YAgSeS [P3m1] (+0.5% biaxial strain in the (0001) plane) was studied in r2SCAN meta-GGA, where its theoretical smallest direct gap equals 2.185 eV.

Within vdW-DF-cx, SnGaAuS<sub>4</sub> [I-4] (on the lattice of AgGaSnS4) is found to have a theoretical smallest direct gap of 0.888 eV.

AlMg<sub>2</sub>NaS<sub>4</sub> [I-42m] (-1.2% biaxial strain in the (100) plane) was studied in DSH, where its theoretical smallest direct gap equals 5.589 eV.

Within GLLB-SC, marcasite-type iron diselenide (+3% biaxial strain in the (010) plane) is found to have a theoretical smallest direct gap of 1.469 eV.

PtZrGe [F-43m] was studied in PBEsol+SOC, where its theoretical smallest direct gap equals 1.646 eV.

Within evGW@r²SCAN, Hf<sub>2</sub>Ga<sub>2</sub>O<sub>7</sub> [C2/m] is found to have a theoretical smallest direct gap of 5.046 eV.

Within HSE06 hybrid DFT, Ta<sub>2</sub>AlLuO<sub>8</sub> [P2/m] is found to have a theoretical smallest direct gap of 3.950 eV.

LuH<sub>2</sub>Se<sub>2</sub>Cl [P2<sub>1</sub>/m] was studied in DFT-LDA (remark: doubtful: it relaxed to a cell whose proportions differ from the given one's by over 8%), where its theoretical smallest direct gap equals 1.140 eV.